Simulation summary

- Ag1 B2 O6 Sr2 in C2/m, at a temperature of 600 K: DFT (r2SCAN) single-grain lattice thermal conductivity κ<sub>l</sub> (a axis, 100 nm grain) 0.77 W/(m K), b-axis lattice thermal conductivity of a single 100 nm grain 1.7 W/(m K), lattice thermal conductivity along the c axis within a single 100 nm grain 1.4 W/(m K)